Calculated properties

[MACE-MPA-0+D3(BJ) (machine-learned potential)] ordered Cd0.5Zn0.5Se in R3m: formation enthalpy = -0.6 eV atom⁻¹
[DFT-PBEsol] ScNbO4 in I-4m2: formation enthalpy = -3.1 eV atom⁻¹
[DFT-PBE] TaMo5N6 in C2/m: cell volume per atom = 10 Å^3/atom
[DFT-r2SCAN] ordered AlAs0.5Sb0.5 in P-4m2, +2% biaxial strain in the (001) plane, other dimensions held: energy difference ΔE with respect to the unstrained lattice = 9.108 meV per atom, average in-plane stress (tensile positive) = 2.695 GPa